Computed values

| Crystal | Method | Remark | Total energy per atom referenced to the 2H (trigonal prismatic) polymorph [meV atom⁻¹] |
|---|---|---|---|
| 1T-MoTe₂ | DFT-LDA | doubtful: it includes the strain energy of another functional's geometry | 179.3 |